[Fe(C6H5O7)(H2O)3] = [Fe(C6H5O7)(OH)(H2O)2]⁻ + H⁺ in aqueous solution, ligand, in any protonation state: citrate
functional: ωB97M-V/C-PCM//B3LYP-D4 with no outer waters and a literature proton hydration energy
remark: the same calculation in ωB97M-V/SMD missed its lab check
pKa (25 °C): 1.1

reaction [NiF(H2O)5]⁺(aq) ⇌ [NiF(OH)(H2O)4](aq) + H⁺(aq)
functional: r2SCAN-D4/SMD//B3LYP-D4 with 12 explicit outer waters
remark: the same calculation in ωB97M-V/SMD missed its lab check; the method's mean absolute error on like measurements is 2.6 log units
pKa (25 °C): 8.9

H⁺ dissociation from C6H10NO6⁺ (the conjugate acid of C6H9NO6) in aqueous medium, ligand, in any protonation state: nitrilotriacetate
functional: ωB97M-V/C-PCM//B3LYP-D4 with no outer waters and a literature proton hydration energy
remark: the same calculation in ωB97M-V/SMD missed its lab check
pKa (25 °C): -0.7

reaction [TeOF2(OH)3]⁻(aq) ⇌ [TeO2F2(OH)2]²⁻(aq) + H⁺(aq)
functional: ωB97M-V/C-PCM//B3LYP-D4 with no outer waters and a literature proton hydration energy
remark: the same calculation in ωB97M-V/SMD missed its lab check
pKa (25 °C): 14.1

the aqueous equilibrium [Ir(OH)(H2O)5]²⁺ ⇌ [Ir(OH)2(H2O)4]⁺ + H⁺
functional: ωB97M-V/SMD//B3LYP-D4 with no outer waters and a literature proton hydration energy
remark: this method missed its lab check; the method's mean absolute error on like measurements is 4.1 log units
pKa (25 °C): 0.4
Δ_rG° at 25 °C: 2.3 kJ mol⁻¹

the aqueous equilibrium [MnF3(H2O)3]⁻ ⇌ [MnF3(OH)]²⁻ + 2 H2O + H⁺
functional: ωB97M-V/C-PCM//B3LYP-D4 with no outer waters and a literature proton hydration energy
remark: the same calculation in ωB97M-V/SMD missed its lab check
pKa (25 °C): 12.4

H⁺ release from [Co(C2H8N2)(H2O)4]²⁺ yielding [Co(C2H8N2)(OH)(H2O)2]⁺ + H2O in water, ligand, in any protonation state: ethylenediamine
functional: PBE0-D3(BJ)/SMD//B3LYP-D4 with no outer waters and a literature proton hydration energy
remark: the same calculation in ωB97M-V/SMD missed its lab check; the method's mean absolute error on like measurements is 4.1 log units
pKa (25 °C): 11.9

equilibrium [Ge(OH)5]⁻(aq) + H2O ⇌ [Ge(OH)6]²⁻(aq) + H⁺(aq)
functional: r2SCAN-D4/SMD//B3LYP-D4 with no outer waters and a literature proton hydration energy
remark: the same calculation in ωB97M-V/SMD missed its lab check; the method's mean absolute error on like measurements is 4.0 log units
pKa (25 °C): 20.2